NaTlO2 (space group I41/amd), (101) surface, 8.5 Å film | GGA-PBEsol | calculated band gap 1.08 eV
Ba2TiFeO6 (space group Fm-3m), substitutional Mo on the Ti site, site fraction 1/4 | rVV10+U | density of states within about 0.4 eV of the Fermi level 0.321 states/eV per atom | spin polarisation near the Fermi level 32.99 % | net spin moment of the cell 18.07 μB | largest spin moment on one atom 4.101 μB
NaYSSe (space group R3m) | GGA-PBEsol | hole mass (harmonic mean over directions) 0.499 m_e | shear modulus (Hill average) 28.91 GPa | Young's modulus (Hill average) 71.36 GPa | elastic constant C11 100.7 GPa | elastic constant C12 26.77 GPa
Sc2PtPdGa4(010) slab (space group Amm2), thickness t = 10.6 Å | HSE | work function 4.38 eV
TiMnPtAl (space group F-43m) | r²SCAN | hole mass (harmonic mean over directions) 0.469 m_e
Sn5Te6 (space group C2/m) | HSEsol | density of states within about 0.4 eV of the Fermi level 0.454 states/eV per atom
Bi2Te3-type In2Te3 (space group R-3m) | r2SCAN+rVV10 | lattice constant a 4.269 Å | lattice constant c 29.28 Å; vs lab value: a = 4.27, c = 29.65 Å (tetradymite type, high-pressure phase)
Nb3Ni5Sb5(100) slab (space group C2), thickness t = 4.6 Å | SevenNet-l3i5 (machine-learned potential) | surface energy 1.09 J/m2